Calculated properties

| formula | space group | system | theory | remark | result |
|---|---|---|---|---|---|
| MnRh2O4 | Fd-3m | +2.25% shear strain between [001] and [110] | DFT (PBE) | doubtful: differences from other cells or methods may come from unequal k-meshes, smearings or other settings | max. atomic spin moment ms 3.775 μ_B |
| RbNiNb2O7 (rubidium nickel niobium oxide) | Pmc2_1 | - | r2SCAN meta-GGA | - | max. atomic spin moment ms 1.810 μ_B |
| intermetallic CoAuIn2 | Cmmm | +3% biaxial strain parallel to (100) | DFT (PBEsol) | - | max. atomic spin moment ms 1.373 μ_B |
| MgCoO2 (magnesium cobalt oxide) | Pmmm | -2% biaxial strain parallel to (100) | DFT-LDA | - | max. atomic spin moment ms 2.185 μ_B; E_strain 9.604 meV/atom; mean in-plane stress σ∥ (positive = tensile) -8.226 GPa |